DFT results

monoclinic ordered PtGe₀.₅Si₀.₅ (#6) was studied in TPSS (remark: doubtful: it includes the strain energy of another functional's geometry), where its formation energy from the elements equals -0.55 eV atom⁻¹. A neutral Ga vacancy (site 1 of 2) in Ga2AlP3 (P3m1) (24-atom cell) was studied in GGA-PBE (remark: doubtful: the moment doesn't fit the electron count, so bands are partly filled on this k-mesh), where its net spin magnetic moment per cell equals 0.826 μB and its maximum site-projected spin moment equals 0.177 μB. Within GGA-PBEsol, monoclinic K₂TaNbS₆ (#6) is found to have a cell volume per atom of 22.7 Å³ per atom. monoclinic Na₂CdSnSe₄ (#12) was studied in PBE0@PBE, where its calculated minimum direct band gap equals 1.673 eV. PtS2 (P-3m1) (under -0.8% of biaxial strain in the (0001) plane) was studied in PBE+D3(BJ), where its lattice constant a equals 3.555 Å and its lattice constant c equals 4.829 Å. In experiments on unstrained PtS2 (Cd(OH)2 type, P-3m1), a = 3.543, c = 5.039 Å (293 K, X-ray powder diffraction). MoSSe (P-3m1) was studied in PBE+D3(BJ), where its cell volume per atom equals 18.4 Å³ per atom. Heusler FeCo2In (Fm-3m) was studied in LDA, where its total magnetic moment per atom equals 1.30 μ_B/atom. Within WC, trigonal ordered Mg₀.₅Cd₀.₅Te(112̄0) (#156) (9.2 Å thick) is found to have an ionisation energy of 5.62 eV. Within PET-OMat-S (machine-learned potential), trigonal RhCo₂ (#156) is found to have an elastic modulus C44 of 86.33 GPa and an isotropic Poisson ratio (VRH) of 0.248. Within GGA-PBEsol, tetragonal RuNiAl₂(110) (#123) (8.4 Å thick) is found to have a density of electronic states g(E) within roughly 0.2 eV on either side of the Fermi level of 0.554 states/eV per atom. hexagonal NbCrGe(101̄0) (#189) (11.6 Å thick) was studied in r²SCAN (remark: doubtful), where its WF equals 4.30 eV. Within LDA, the neutral cadmium self-interstitial in cubic ordered Cd₀.₇₅Zn₀.₂₅S (#215) (32-atom supercell, elemental reference states) (remark: doubtful: it includes the strain energy of another functional's geometry) is found to have a ΔEf of 1.95 eV. A copper atom occupying a zinc lattice site in ZnSe (1-in-16 replacement) was studied in GGA-PBEsol, where its substitutional energy equals 1.48 eV. Within GGA-PBE, rhombohedral PbSnSSe(112̄0) (#160) (4.3 Å thick) is found to have a mean nearest-neighbour (NN) spacing of 2.695 Å, a slab thickness between the outermost nuclei of 2.083 Å and a closest atom–atom distance of 2.625 Å. 2H-NbS₂ was studied in r2SCAN+D3(BJ), where its formation energy from the elements equals -1.28 eV atom⁻¹. In experiments on NbS2 (phase not stated), the formation enthalpy is -356 kJ/mol (298.15 K). Within r²SCAN, a carbon atom occupying a boron lattice site (7-fold site) in orthorhombic FeB₄ (#58) (6.25% C doping) is found to have a density of electronic states g(E) within roughly 0.4 eV on either side of the Fermi level of 0.310 states/eV per atom.